Calculated properties

Within r2SCAN, Sr2Pt2Sn in C2/c is found to have a formation energy of -0.96 eV atom⁻¹.

Within PBEsol, FrNa2P in Pmmn is found to have a mean atomic volume of 31.7 A^3/atom.

A (101)-oriented surface of SrNi4Sn2 in I4/mcm (slab thickness = 5.5 Å) was studied in HSE06, where its theoretical bandgap energy equals 0.00 eV.

Within HSE06+D3(BJ), a sheet of In2S3 in Pbam (1 layer) is found to have a theoretical bandgap energy of 2.97 eV. When bulk In2S3 (I41/amd) is measured, the band gap is 2.1 eV.